Computed values

VNi9Zn2 (P4/mmm) was studied in r2SCAN, where its magnitude of the Zn quadrupole coupling constant equals 0.456 MHz and its highest zero-field quadrupole resonance frequency of the Zn nuclei equals 0.137 MHz.